- hexagonal titanium(II) selenide (TiSe) (P-6m2): vdW-DF-cx computed energy gap 0.00 eV
- GaAl2N3 (I-4m2), at 6 GPa: PET-OMat-S (machine-learned potential) mean κ_lat (T = 300 K) 125.6 W/m-K, phonon thermal conductivity perpendicular to the c-axis at 300 K 147.8 W/m-K, average lattice thermal conductivity of the isotopically pure crystal at 300 K 132.4 W/m-K
- orthorhombic Ge3Si7 (Imm2): DFT-PBEsol softest optical mode frequency at q = 0 (negative if unstable) 76.37 cm^-1
- orthorhombic Ba2Ti3MnAs4O2 (Fmmm): DFT-PBEsol average nearest-neighbor distance around Mn (CN = 2) 1.979 Å